First-principles data

Formula & Space group & Theory & V/N [Å³/atom] \\
\hline
Al3NiRh2 & No. 123 & optB88-vdW & 13.3 \\